Computed values

Task: estimate the binary-encounter-Bethe (BEB) theory on Hartree-Fock orbitals with an ωB97M-V threshold result for gaseous FeCpMe(CO) (name: carbonyl(cyclopentadienyl)(methyl)iron) (remark: not checked against measurements; Hartree-Fock's electronic state may differ from DFT's).
Answer: peak total electron-impact ionization cross section 18.8 Å² and electron energy at the peak of the ionization cross section 82 eV